Simulation summary

Compound, Space group, Theory, Remark, Result
Pb2TlKCl8, "P2/m, No. 10", r2SCAN+rVV10, -, valence-band separation Ev1 − Ev2 0.38 eV
Co13Fe4La2, "R3m, No. 160", DFT (r2SCAN), -, saturation magnetic polarisation Js 1.47 T; spin polarization at the Fermi level -63 %
BiHfSc, "I4/mmm, No. 139", DFT (r2SCAN), -, "resistivity × MFP, worst axis 21.4 ×10⁻¹⁶ Ω m²"
TiPd12Sn3, P4/mmm, DFT (r2SCAN), -, E_form -0.5 eV/atom
AlNi2La, "P6_3/mmc, No. 194", DFT (r2SCAN), -, C11 163 GPa; C12 66.0 GPa; C13 53.8 GPa; C33 121 GPa; C44 22.7 GPa
Pt2Ag3, R-3m, DFT (r2SCAN), -, bulk modulus 165 GPa
Ni2NbHfSi4, "P4mm, No. 99", DFT (r2SCAN), -, N(EF) including spin-orbit coupling 0.34 per eV per atom; cohesive energy with SOC 5.62 eV/atom
In6TiZr5, "Immm, No. 71", DFT (r2SCAN), "metallic, and in good metals electrons carry most of the heat", K/μ 1.81; longitudinal sound velocity 4.72 km/s; vt 2.66 km/s; average sound velocity 2.96 km/s; Debye temperature 317 K; κ_min 0.72 W/(m K)
Ga7Pd12Y2, "P-3, No. 147", DFT (r2SCAN), -, E_form -0.7 eV/atom
LaCo2P2, P4/nmm, DFT (r2SCAN), -, "resistivity × MFP, worst axis 45.8 ×10⁻¹⁶ Ω m²; current spin polarization 25 %"
Sn6CuCa2, "Amm2, No. 38", DFT (r2SCAN), -, "Re(ε) at 633 nm -6.4; optical dielectric constant (imaginary part, 633 nm) 23"
Pb2CdPuO6, C2/m, DFT (r2SCAN), -, average volume per atom 16 Å³/atom
Mn8MoTa3, "P3m1, No. 156", DFT (r2SCAN), -, average volume per atom 14 Å³/atom
Fe2GdB2, "I4/mmm, No. 139", DFT (r2SCAN), -, reflectance dip wavelength 510 nm; reflectance at the dip 43 %
Ti3ZrPb4O12, "I4mm, No. 107", DFT (r2SCAN), -, "bandgap (r2SCAN, SOC not included) 2.42 eV"
Sr3Zn2Ga4, C2/m, DFT (r2SCAN), -, occupation n_3d per Zn atom 10; occupied Zn 3d band center relative to the Fermi level -7.29 eV; occupation n_4s per Ga atom 1.4; occupied Ga 4s band center relative to the Fermi level -6.17 eV; occupation n_4p per Ga atom 3.0; occupied Ga 4p band center relative to the Fermi level -1.81 eV